Simulation summary

With r2SCAN-L, we obtain for L10 VPt (under uniaxial strain of -1% in the [001] direction) a DOS near E_F (about ±0.2 eV) of 0.745 states/eV per atom, a mean Fermi speed of 4.204 10⁵ m/s, a strain-induced change in total energy of 1.724 meV atom⁻¹ and a tension-positive uniaxial stress of -3.508 GPa.
With HSE06, we obtain for CsKOsO4 in #82 a calculated lowest direct bandgap of 2.786 eV, a polycrystalline shear modulus in the Voigt-Reuss-Hill approximation of 4.21 GPa, a Young's modulus (Voigt–Reuss–Hill average) of 11.55 GPa, a second-order elastic constant C11 of 26.70 GPa, a second-order elastic constant C12 of 10.31 GPa and a second-order elastic constant C13 of 10.41 GPa.
Calculations on In4Bi in #164 with r²SCAN yield a volume per atom of 28 Å3/atom.
Calculations on AgIn3P2Se2 in #115 with LDA yield a volume per atom of 26 Å3/atom.
With r²SCAN, we obtain for tetragonal zircon bismuth vanadium tetraoxide in #141 ((001) in-plane biaxial strain of +1.6%) a strain-induced change in total energy of 4.193 meV atom⁻¹ and an avg. in-plane stress (+ = tension) of 2.803 GPa.
With HSE06, we obtain for CuCd2GaSe4 in #82 ((110) in-plane biaxial strain of -3.6%) a volume per atom of 24 Å3/atom.
With r²SCAN, we obtain for CsBiSTe in #160 a lowest ω_opt(Γ) (< 0 if imaginary) of 38.05 cm⁻¹, a one-third of the trace of the high-frequency dielectric tensor of 8.531 and an isotropically averaged refractive index n(λ → ∞) of 2.921.
Calculations on MgAg2Te2 in #164 with HSE06 yield a volume per atom of 25 Å3/atom.